We ran HSE06 on r2SCAN geometries on an O atom (bonded to 1 In and 2 Ga; 2.66 Å from the defect) at interstitial H (charge -1; as H on metal; nearest metals Zn at 1.6 Å, Zn at 2.0 Å, In at 2.7 Å, Ga at 2.8 Å and Zn at 3.1 Å) in melt-quenched amorphous InGaZnO4 (quench rate 270 K/ps) (remark: such values missed their lab check; a learned potential made the glass; usually not the lowest form at this charge; includes a lasting rearrangement of the glass) and found that its ¹⁷O QCC (C_Q) is 5.78 MHz.